* monoclinic BaZnGa in No. 12: r2SCAN L* (CIELAB colour) 74, colour parameter a* -1, color parameter b* 1, chroma in the CIE L*a*b* colour space 1